formula; space group; case; theory; result
Zr3Ti3Au2; Pmm2; neutral Ti-on-Zr antisite (site 1 of 2), 32-atom cell; r2SCAN; density of states within about 0.4 eV of the Fermi level 1.010 states/eV per atom
ordered Mg0.4Zn0.6S0.2Te0.8; R3m; -; LDA; "hole mass (harmonic mean over directions) 0.262 m_e; shear modulus (Hill average) 19.09 GPa; Young's modulus (Hill average) 50.94 GPa; elastic constant C11 83.68 GPa; elastic constant C12 38.81 GPa"
Li2BaAs2; I4/mmm; (100) facet, 11.2 Å thick film; HSE06; surface energy 0.9 J/m²
GaAlP2; R-3m; (11-20) surface, 9.6 Å film; r2SCAN+D4; electron affinity 4.3 eV